1. Ti9N (C2/m, monoclinic): DFT (r2SCAN) volume 16 Å³/atom
2. MnHfO3 (R3c, rhombohedral): r²SCAN+U G 83 GPa, elastic modulus 217 GPa
3. MgVO2 (C2/m, monoclinic): r²SCAN+U spin-spiral stabilization energy relative to the most stable collinear configuration 10.3 meV per magnetic atom, twist rate of the spin spiral 432 ° per nm, spin-spiral wavelength λ 8 Å, angular deviation δθ from collinearity for the nearest twisted spin pair in the magnetic spiral 65 deg
4. rutile germanium dioxide (P42/mnm, tetragonal), (2 1 0)-oriented surface: DFT (r2SCAN) E_surf 1.4 J/m^2